Within r2SCAN+rVV10, one HF molecule on pristine freestanding 1L InSe (activated complex for permeation) (remark: bonds of the sheet break open; the molecule splits and forms again on the way) is found to have a distance of its centre of mass from the sheet's mid-plane of 2.76 Å, an angle between the line from the molecule's F to its H and the normal that points away from the sheet of 71 degrees, a Bader charge of the molecule of -0.30 e, a shortest distance from the molecule's H to the sheet's Se of 1.66 Å, a shortest distance from the molecule's F to the sheet's In of 2.16 Å and a F-H bond length in the molecule of 1.142 Å.

Within r2SCAN+rVV10, one N2 molecule on free-standing graphene with a divacancy (chemisorbed) (remark: bonds of the sheet break open; one such state, which may not be the lowest) is found to have a distance of its centre of mass from the sheet's mid-plane of 0.00 Å, a lateral distance of its centre of mass from the defect's centre of 0.00 Å, an acute angle between the molecule's axis and the sheet's normal of 90 degrees, a Bader charge of the molecule of -1.83 e, a shortest distance from the molecule's N to the sheet's C of 1.40 Å and a N-N bond length in the molecule of 1.452 Å.